{"compound": "MnSi2", "space_group": "P4/mmm, tetragonal", "method": "TM", "average volume per atom [Å^3/atom]": 12.9}